Relaxed structures from a DFT study of Fe on Sn's site in SnO2 (P42/mnm)

They can include metastable forms and reference structures, such as a clean host or a free molecule. Learned potentials proposed many of the starting structures, and made any amorphous part.

A periodic cell (FeO80Sn39, charge -1, net moment 5 μB), relaxed in HSE06:
120
Lattice="9.5191 -4.7596 -6.4013 -4.7596 -9.5191 6.4013 -9.5191 4.7596 -6.4013" pbc="T T T"
O 0.913 -0.917 -11.224
O 1.451 -3.308 -9.6
O -1.463 -1.455 -9.597
Sn 0 0 -9.645
O -3.304 1.462 -9.598
O -3.834 -5.674 -8.003
O -0.929 -3.836 -8.001
O 3.825 -3.836 -8
Sn -2.388 -2.373 -8.006
Sn 2.367 -2.376 -8.004
O -3.85 -0.915 -7.998
O 0.916 -0.919 -8.009
O -5.697 0.934 -8.005
O -3.309 -8.073 -6.401
O -1.453 -6.221 -6.401
O 3.301 -6.216 -6.401
Sn -4.759 -4.762 -6.401
Sn -0.01 -4.762 -6.401
Sn 4.761 -4.751 -6.401
O -3.305 -3.297 -6.401
O 1.447 -3.3 -6.401
O 6.2 -3.286 -6.401
O -6.225 -1.451 -6.401
O -1.465 -1.456 -6.401
Sn -4.777 0.021 -6.401
Sn 0 0 -6.401
O -8.053 1.437 -6.401
O -3.298 1.46 -6.401
O -5.673 -8.602 -4.823
O -0.912 -8.606 -4.797
O 3.837 -8.598 -4.802
Sn -7.107 -7.166 -4.804
Sn -2.4 -7.168 -4.818
Sn 2.38 -7.139 -4.802
Sn 7.159 -7.111 -4.818
O -3.834 -5.674 -4.799
O 0.922 -5.681 -4.802
O 5.671 -5.673 -4.797
O -5.673 -3.827 -4.799
O -0.929 -3.836 -4.802
O 3.825 -3.836 -4.803
Sn -7.139 -2.38 -4.801
Sn -2.388 -2.373 -4.797
Sn 2.367 -2.376 -4.799
O -8.605 -0.932 -4.799
O -3.85 -0.915 -4.805
O 0.916 -0.919 -4.794
O -5.697 0.934 -4.798
Sn -7.172 2.407 -4.804
O -1.456 -10.981 -3.197
Sn 0.009 -9.532 -3.198
Sn 4.769 -9.514 -3.203
O -3.296 -8.064 -3.196
O 1.462 -8.064 -3.201
O 6.22 -8.05 -3.213
O -6.21 -6.211 -3.199
O -1.46 -6.228 -3.213
O 3.298 -6.214 -3.201
Sn -9.51 -4.773 -3.203
Sn -4.75 -4.755 -3.199
Sn -0.009 -4.765 -3.203
Sn 4.751 -4.747 -3.198
O -8.057 -3.305 -3.2
O -3.299 -3.291 -3.188
O 1.451 -3.308 -3.203
O -10.979 -1.469 -3.188
O -6.221 -1.455 -3.2
O -1.463 -1.455 -3.206
Sn -9.529 -0.005 -3.199
Sn -4.768 0.013 -3.203
Sn 0 0 -3.157
O -3.304 1.462 -3.204
Sn 2.412 -11.926 -1.597
O 0.937 -10.454 -1.604
O -5.675 -8.6 -1.608
O -0.909 -8.604 -1.596
O 3.846 -8.587 -1.602
Sn -7.127 -7.143 -1.602
Sn -2.372 -7.146 -1.604
Sn 2.38 -7.139 -1.601
O -8.584 -5.683 -1.599
O -3.831 -5.683 -1.6
O 0.914 -5.692 -1.602
O -10.431 -3.847 -1.604
O -5.682 -3.839 -1.599
O -0.926 -3.846 -1.602
Sn -11.919 -2.408 -1.583
Sn -7.139 -2.38 -1.6
Sn -2.36 -2.352 -1.583
Sn 2.347 -2.353 -1.597
O -8.597 -0.921 -1.599
O -3.848 -0.913 -1.604
O 0.913 -0.917 -1.579
O -1.461 -10.98 0
O 3.293 -10.956 0
Sn 0.017 -9.541 0
O -3.295 -8.063 0
O 1.466 -8.068 0
O -10.96 -6.233 0
O -6.206 -6.219 0
O -1.454 -6.222 0
Sn -9.52 -4.768 0
Sn -4.749 -4.757 0
Sn -0.001 -4.757 0
O -8.06 -3.303 0
O -3.306 -3.298 0
O -1.451 -1.446 0
Fe 0 0 0
O 0.937 -10.454 1.604
O -5.675 -8.6 1.608
O -0.909 -8.604 1.596
Sn -7.127 -7.143 1.602
Sn -2.372 -7.146 1.604
O -8.584 -5.683 1.599
O -3.831 -5.683 1.6
O -0.926 -3.846 1.602
O -1.456 -10.981 3.197
O -3.296 -8.064 3.196
O -6.21 -6.211 3.198
O -5.673 -8.603 4.823

A periodic cell (FeO80Sn39, net moment 4 μB), relaxed in HSE06:
120
Lattice="9.5191 -4.7596 -6.4013 -4.7596 -9.5191 6.4013 -9.5191 4.7596 -6.4013" pbc="T T T"
O 0.877 -0.879 -11.339
O 1.43 -3.271 -9.624
O -1.452 -1.444 -9.618
Sn 0.001 -0.001 -9.649
O -3.266 1.434 -9.623
O -3.829 -5.669 -8
O -0.92 -3.828 -8.006
O 3.825 -3.826 -8.009
Sn -2.376 -2.371 -8.008
Sn 2.367 -2.372 -8.009
O -3.835 -0.915 -8.003
O 0.914 -0.917 -8.024
O -5.676 0.935 -8.007
O -3.298 -8.061 -6.401
O -1.442 -6.209 -6.401
O 3.296 -6.216 -6.401
Sn -4.749 -4.751 -6.401
Sn 0 -4.754 -6.401
Sn 4.746 -4.752 -6.401
O -3.296 -3.288 -6.401
O 1.449 -3.289 -6.401
O 6.196 -3.286 -6.401
O -6.219 -1.452 -6.401
O -1.455 -1.451 -6.401
Sn -4.76 0.008 -6.401
Sn 0 0 -6.401
O -8.051 1.434 -6.401
O -3.288 1.452 -6.402
O -5.635 -8.642 -4.941
O -0.908 -8.604 -4.805
O 3.829 -8.611 -4.796
Sn -2.389 -7.156 -4.823
Sn -7.127 -7.147 -4.821
Sn 2.38 -7.139 -4.799
Sn 7.148 -7.123 -4.824
O -3.829 -5.669 -4.803
O 0.931 -5.668 -4.795
O 5.667 -5.675 -4.805
O -5.677 -3.832 -4.8
O -0.92 -3.828 -4.797
O 3.825 -3.826 -4.793
Sn -7.139 -2.38 -4.802
Sn -2.376 -2.371 -4.794
Sn 2.366 -2.371 -4.793
O -8.602 -0.928 -4.8
O -3.835 -0.915 -4.8
O 0.913 -0.916 -4.778
O -5.676 0.934 -4.796
Sn -7.152 2.388 -4.82
O -1.492 -10.955 -3.221
Sn 0.001 -9.52 -3.203
Sn 4.771 -9.514 -3.198
O -3.308 -8.075 -3.217
O 1.459 -8.063 -3.199
O 6.225 -8.046 -3.211
O -6.189 -6.249 -3.223
O -1.465 -6.233 -3.211
O 3.3 -6.216 -3.199
Sn -9.519 -4.76 -3.198
Sn -4.747 -4.755 -3.203
Sn -0.012 -4.765 -3.198
Sn 4.759 -4.759 -3.203
O -8.06 -3.303 -3.202
O -3.295 -3.286 -3.19
O 1.429 -3.27 -3.178
O -10.984 -1.473 -3.19
O -6.219 -1.456 -3.202
O -1.451 -1.444 -3.184
Sn -9.531 -0.005 -3.203
Sn -4.76 0.001 -3.199
Sn -0.001 0.001 -3.154
O -3.268 1.435 -3.18
Sn 2.393 -11.907 -1.581
O 0.917 -10.453 -1.606
O -5.673 -8.603 -1.624
O -0.925 -8.605 -1.602
O 3.842 -8.592 -1.602
Sn -7.126 -7.148 -1.608
Sn -2.384 -7.148 -1.607
Sn 2.38 -7.139 -1.599
O -8.585 -5.693 -1.608
O -3.84 -5.691 -1.605
O 0.917 -5.687 -1.601
O -5.69 -3.852 -1.606
O -10.427 -3.844 -1.596
O -0.93 -3.85 -1.598
Sn -11.908 -2.396 -1.578
Sn -7.139 -2.38 -1.603
Sn -2.371 -2.363 -1.578
Sn 2.367 -2.372 -1.581
O -8.588 -0.908 -1.605
O -3.852 -0.915 -1.596
O 0.875 -0.877 -1.46
O -1.472 -10.971 0
O 3.291 -10.953 0
Sn 0 -9.527 0
O -3.305 -8.068 0
O 1.459 -8.067 0
O -10.956 -6.233 0
O -6.209 -6.23 0
O -1.464 -6.232 0
Sn -9.506 -4.767 0
Sn -4.759 -4.765 0
Sn -0.011 -4.769 0
O -8.056 -3.304 0
O -3.318 -3.31 0
O -1.461 -1.459 0
Fe 0 0 0
O 0.916 -10.454 1.606
O -5.673 -8.603 1.623
O -0.925 -8.605 1.602
Sn -7.127 -7.148 1.608
Sn -2.384 -7.148 1.607
O -8.585 -5.693 1.608
O -3.84 -5.691 1.605
O -0.93 -3.85 1.598
O -1.493 -10.953 3.222
O -3.308 -8.075 3.217
O -6.189 -6.248 3.222
O -5.637 -8.64 4.938

A periodic cell (FeO80Sn39, charge +1, net moment 3 μB), relaxed in HSE06:
120
Lattice="9.5191 -4.7596 -6.4013 -4.7596 -9.5191 6.4013 -9.5191 4.7596 -6.4013" pbc="T T T"
O 0.867 -0.867 -11.368
O 1.422 -3.267 -9.628
O -1.439 -1.442 -9.614
Sn 0 0 -9.639
O -3.254 1.43 -9.627
O -3.839 -5.693 -7.994
O -0.932 -3.847 -8.001
O 3.831 -3.83 -8.014
Sn -2.377 -2.377 -8.001
Sn 2.365 -2.377 -8.008
O -3.828 -0.918 -8.005
O 0.914 -0.918 -8.024
O -5.665 0.93 -8.01
O -3.401 -8.157 -6.402
O -1.499 -6.264 -6.402
O 3.298 -6.214 -6.402
Sn -4.757 -4.75 -6.402
Sn -0.012 -4.771 -6.402
Sn 4.745 -4.749 -6.402
O -3.299 -3.298 -6.402
O 1.445 -3.301 -6.402
O 6.197 -3.284 -6.402
O -6.218 -1.453 -6.402
O -1.452 -1.458 -6.402
Sn -4.752 0.003 -6.402
Sn 0 0 -6.402
O -8.045 1.433 -6.402
O -3.285 1.456 -6.402
O -5.626 -8.653 -4.966
O -0.936 -8.611 -4.814
O 3.849 -8.597 -4.802
Sn -2.406 -7.17 -4.802
Sn -7.141 -7.133 -4.822
Sn 2.38 -7.14 -4.801
Sn 7.166 -7.109 -4.802
O -3.839 -5.693 -4.81
O 0.911 -5.682 -4.802
O 5.696 -5.668 -4.814
O -5.673 -3.834 -4.797
O -0.932 -3.847 -4.804
O 3.831 -3.83 -4.791
Sn -7.139 -2.38 -4.802
Sn -2.377 -2.377 -4.804
Sn 2.365 -2.377 -4.797
O -8.605 -0.926 -4.797
O -3.828 -0.918 -4.799
O 0.914 -0.918 -4.78
O -5.666 0.929 -4.795
Sn -7.137 2.373 -4.822
O -1.504 -10.95 -3.226
Sn -0.007 -9.516 -3.205
Sn 4.775 -9.513 -3.199
O -3.32 -8.077 -3.212
O 1.458 -8.063 -3.204
O 6.235 -8.047 -3.208
O -6.181 -6.253 -3.226
O -1.474 -6.232 -3.208
O 3.303 -6.216 -3.204
Sn -9.526 -4.756 -3.198
Sn -4.744 -4.754 -3.204
Sn -0.015 -4.766 -3.199
Sn 4.768 -4.763 -3.205
O -8.062 -3.304 -3.199
O -3.284 -3.287 -3.195
O 1.422 -3.267 -3.177
O -10.994 -1.473 -3.195
O -6.216 -1.456 -3.199
O -1.439 -1.442 -3.191
Sn -9.534 -0.006 -3.204
Sn -4.752 -0.004 -3.198
Sn 0.001 0 -3.166
O -3.254 1.431 -3.178
Sn 2.378 -11.892 -1.581
O 0.907 -10.449 -1.608
O -5.672 -8.602 -1.623
O -0.931 -8.602 -1.604
O 3.846 -8.594 -1.606
Sn -7.124 -7.143 -1.606
Sn -2.382 -7.143 -1.6
Sn 2.38 -7.14 -1.602
O -8.59 -5.69 -1.612
O -3.826 -5.672 -1.599
O 0.914 -5.685 -1.606
O -10.455 -3.852 -1.589
O -5.67 -3.837 -1.601
O -0.919 -3.827 -1.593
Sn -11.925 -2.41 -1.601
Sn -7.139 -2.38 -1.602
Sn 2.382 -2.387 -1.581
Sn -2.353 -2.35 -1.601
O -8.608 -0.923 -1.601
O -3.823 -0.908 -1.589
O 0.867 -0.867 -1.437
O -1.474 -10.975 -0.001
O 3.286 -10.953 -0.001
Sn -0.007 -9.522 -0.001
O -3.307 -8.062 -0.001
O 1.459 -8.066 -0.001
O -10.956 -6.236 -0.001
O -6.204 -6.219 -0.001
O -1.46 -6.222 -0.001
Sn -9.504 -4.771 -0.001
Sn -0.002 -4.769 -0.001
Sn -4.746 -4.749 -0.001
O -8.057 -3.305 -0.001
O -3.26 -3.255 -0.001
O -1.358 -1.363 -0.001
Fe 0 0 -0.001
O 0.906 -10.449 1.607
O -5.672 -8.602 1.621
O -0.931 -8.601 1.602
Sn -7.124 -7.143 1.604
Sn -2.381 -7.143 1.598
O -8.589 -5.689 1.61
O -3.826 -5.672 1.597
O -0.919 -3.827 1.591
O -1.505 -10.95 3.224
O -3.32 -8.077 3.21
O -6.181 -6.253 3.224
O -5.626 -8.653 4.965

A periodic cell (FeO80Sn39, charge -1, net moment 5 μB), relaxed in HSE06:
120
Lattice="9.5191 -4.7596 -6.4013 -4.7596 -9.5191 6.4013 -9.5191 4.7596 -6.4013" pbc="T T T"
O 0.914 -0.917 -11.225
O 1.451 -3.308 -9.601
O -1.463 -1.455 -9.598
Sn 0 0 -9.646
O -3.303 1.461 -9.599
O -3.833 -5.674 -8.004
O -0.928 -3.836 -8.002
O 3.825 -3.836 -8.001
Sn -2.388 -2.374 -8.007
Sn 2.368 -2.376 -8.005
O -3.85 -0.915 -7.999
O 0.916 -0.919 -8.01
O -5.696 0.934 -8.006
O -3.309 -8.074 -6.402
O -1.453 -6.221 -6.402
O 3.301 -6.216 -6.402
Sn -4.759 -4.762 -6.402
Sn -0.01 -4.762 -6.402
Sn 4.761 -4.752 -6.402
O -3.305 -3.297 -6.402
O 1.447 -3.3 -6.402
O 6.201 -3.287 -6.402
O -6.225 -1.451 -6.402
O -1.464 -1.456 -6.402
Sn -4.776 0.021 -6.402
Sn 0 0 -6.402
O -8.052 1.437 -6.402
O -3.298 1.46 -6.402
O -5.672 -8.603 -4.824
O -0.911 -8.606 -4.798
O 3.838 -8.598 -4.803
Sn -7.107 -7.167 -4.805
Sn -2.399 -7.168 -4.819
Sn 2.38 -7.14 -4.803
Sn 7.16 -7.111 -4.819
O -3.833 -5.674 -4.8
O 0.923 -5.681 -4.803
O 5.672 -5.673 -4.798
O -5.673 -3.828 -4.8
O -0.928 -3.836 -4.802
O 3.825 -3.836 -4.804
Sn -7.139 -2.38 -4.802
Sn -2.388 -2.374 -4.798
Sn 2.368 -2.377 -4.8
O -8.605 -0.932 -4.8
O -3.85 -0.915 -4.806
O 0.916 -0.919 -4.795
O -5.697 0.934 -4.799
Sn -7.171 2.406 -4.805
O -1.455 -10.981 -3.198
Sn 0.009 -9.532 -3.199
Sn 4.769 -9.514 -3.204
O -3.296 -8.064 -3.197
O 1.462 -8.065 -3.202
O 6.22 -8.051 -3.214
O -6.21 -6.212 -3.2
O -1.46 -6.229 -3.214
O 3.298 -6.214 -3.202
Sn -9.51 -4.773 -3.204
Sn -4.75 -4.755 -3.2
Sn -0.009 -4.765 -3.204
Sn 4.751 -4.747 -3.199
O -8.057 -3.305 -3.201
O -3.299 -3.291 -3.189
O 1.451 -3.308 -3.204
O -10.979 -1.469 -3.189
O -6.221 -1.455 -3.201
O -1.463 -1.455 -3.206
Sn -9.528 -0.005 -3.2
Sn -4.768 0.013 -3.204
Sn 0 0 -3.158
O -3.303 1.462 -3.205
Sn 2.412 -11.926 -1.598
O 0.938 -10.454 -1.605
O -5.675 -8.6 -1.609
O -0.909 -8.605 -1.597
O 3.846 -8.587 -1.603
Sn -7.127 -7.143 -1.603
Sn -2.371 -7.146 -1.605
Sn 2.38 -7.14 -1.602
O -8.584 -5.683 -1.6
O -3.831 -5.683 -1.601
O 0.914 -5.692 -1.603
O -10.43 -3.847 -1.605
O -5.682 -3.839 -1.6
O -0.925 -3.846 -1.603
Sn -11.918 -2.408 -1.584
Sn -7.139 -2.38 -1.601
Sn -2.36 -2.352 -1.584
Sn 2.348 -2.353 -1.598
O -8.596 -0.921 -1.6
O -3.848 -0.913 -1.605
O 0.914 -0.917 -1.579
O -1.461 -10.98 -0.001
O 3.293 -10.956 -0.001
Sn 0.017 -9.541 -0.001
O -3.294 -8.063 -0.001
O 1.466 -8.069 -0.001
O -10.96 -6.233 -0.001
O -6.206 -6.219 -0.001
O -1.454 -6.222 -0.001
Sn -9.52 -4.768 -0.001
Sn -4.749 -4.757 -0.001
Sn 0 -4.758 -0.001
O -8.06 -3.303 -0.001
O -3.306 -3.299 -0.001
O -1.45 -1.446 -0.001
Fe 0 0 -0.001
O 0.938 -10.454 1.603
O -5.675 -8.6 1.607
O -0.909 -8.605 1.595
Sn -7.127 -7.143 1.601
Sn -2.371 -7.146 1.603
O -8.584 -5.683 1.598
O -3.831 -5.683 1.599
O -0.925 -3.846 1.601
O -1.455 -10.981 3.196
O -3.296 -8.064 3.195
O -6.21 -6.212 3.198
O -5.672 -8.603 4.822
